DFT results

Task: estimate the LDA result for a sheet of 1T-PtSe2 [P-3m1] (4 layers) (remark: doubtful).
Answer: electron work function 4.98 eV

Q: What does PBEsol give for ZrGaH3 [No. 63]?
A: The formation energy from the elements is -0.32 eV/atom.

Q: What does PBE give for a neutral Al vacancy (site 4 of 4) in Ga2Al4PAs5 [P3m1] (36-atom cell, from the pure elements) (remark: doubtful: it includes the strain energy of another functional's geometry)?
A: The E_f is 3.51 eV.

Q: What does PBE give for the point defect Vac_Cd⁰ (site 1 of 2) in ordered CdHf0.5Zr0.5O3 [No. 146] (30-atom cell, μ_i = μ_i(pure element))?
A: The E_f is 4.37 eV.

Q: What does HSEsol give for an ordered Mg0.2Zn0.8S(11-20) slab [No. 160] (film thickness 5.8 Å)?
A: The calculated E_g (direct) is 3.810 eV.

Q: What does LDA give for a NbNi2Al(110) slab [No. 225] (film thickness 8.4 Å) (remark: doubtful: it includes the strain energy of another functional's geometry)?
A: The γ_surf is 2.47 J m-2.

Task: estimate the PBE result for the point defect W_Mo in MoGeSi [No. 63] (W doping level: 8.33%).
Answer: density of states within about 0.4 eV of the Fermi energy 0.196 states/eV per atom

Task: estimate the LDA+U result for an ordered Hf0.5Ti0.5O2(110) slab [No. 26] (film thickness 7.1 Å).
Answer: VBM depth below vacuum 7.70 eV

Q: What does LDA give for an ordered LaGa0.5Al0.5O3(100) slab [No. 87] (film thickness 10.8 Å) (remark: doubtful: it includes the strain energy of another functional's geometry)?
A: The γ_surf is 1.43 J m-2.

Task: estimate the PBEsol result for a WMn(010) slab [No. 65] (film thickness 10.7 Å).
Answer: magnetic moment 0.64 Bohr magnetons per atom

Task: estimate the LDA result for Sn2Si6C7Ge [No. 156].
Answer: density of states within about 0.4 eV of the Fermi energy 0.110 states/eV per atom

Task: estimate the PBEsol result for a TiNbSi4(010) slab [No. 38] (film thickness 7.0 Å).
Answer: electron work function 4.60 eV

Task: estimate the PBEsol result for ordered In0.5Ga0.5P [No. 166].
Answer: unit-cell edge length a 3.728 Å, unit cell dimension c 18.29 Å, ρ 5.576 g/cc, average nearest-neighbor distance 2.599 Å and minimum nearest-neighbour distance 2.558 Å

Task: estimate the PBE result for the point defect Sc_Ti in hexagonal TiB2 (1 out of 8) (remark: doubtful: it includes the strain energy of another functional's geometry).
Answer: substitution energy E_sub 0.68 eV

Q: What does r2SCAN give for In3NPSb [P3m1]?
A: The density of states within about 0.2 eV of the Fermi energy is 0.175 states/eV per atom.

Q: What does PBE give for an In2AlPSb2(010) slab [No. 44] (film thickness 11.0 Å) (remark: doubtful: it includes the strain energy of another functional's geometry)?
A: The γ_surf is 0.46 J m-2.